Compound & Symmetry & Functional & K$_{0}$ [GPa] \\
\hline
Ti4CN3 & Pm-3m & PBE & 272 \\